1. HfZrO4 (Pc), C on O's site next to Ta on Hf's site, an ordered alloy, in its lowest form at each charge: hybrid DFT (HSE06) (remark: not checked against measurements) ΔE^f (q = -1, E_F = E_v, hydrostatic, ΔV/V_0 = -1.5%) 60 meV, ΔE^f (q = -1, E_F = E_v, hydrostatic, ΔV/V_0 = +1.5%) -56 meV, E_form(ε_biax = -2%) − E_form(ε_biax = 0), (001) plane, q = -1, E_F = E_V 43 meV, E_form(ε_biax = +2%) − E_form(ε_biax = 0), (001) plane, q = -1, E_F = E_V -81 meV, ΔE_f (q = -1, E_F = E_VBM) at -1% strain under uniaxial stress along [100] -9 meV, ΔE_f (q = -1, E_F = E_VBM) at +1% strain under uniaxial stress along [100] 5 meV
2. the reaction SiI2OCH(CH2N(CH3)2)(CH3)* → dmap* + SiI2* on Ni/Si-terminated NiSi(010) (axes b < a < c), dmap: 1-dimethylamino-2-propoxide: r²SCAN+rVV10//rev-vdW-DF2 (remark: the same calculation in rev-vdW-DF2 missed its lab check; the surface itself rearranges) activation energy from the adsorbed reactant 0.56 eV
3. MgO, B-Ga pair (B_Mg–Ga_Mg), charge +1, spin 1/2, about Cs symmetry, nucleus: O with 1 B at 1.53 Å and 5 Mg at 2.09 to 2.39 Å, 1.53 Å from the atom with the most spin: PBEsol on HSE06 geometries (remark: this charge is never the stable one) isotropic hyperfine parameter a for ¹⁷O -72.2 MHz, A_dip(¹⁷O) (A∥ = A_iso + 2A_dip) -4.76 MHz, ¹⁷O NQCC -4.26 MHz, atomic spin population (Voronoi partitioning) 0.040 electrons
4. W (Im3̄m, cubic), ordered alloy with Zr substituting for 1 of 16 W atoms, neutral W15Zr cell of symmetry Pm-3m, in tension along [100], other stresses relaxed: DFT (r2SCAN) transverse strain along [010] at 1% tensile strain -0.3 %, transverse strain along [010] at 2.5% tensile strain -0.6 %, transverse strain along [010] at 5% tensile strain -1.3 %, transverse strain along [010] at 7.5% tensile strain -2.0 %, transverse strain along [010] at 10% tensile strain -2.7 %, transverse strain along [010] at 12.5% tensile strain -3.4 %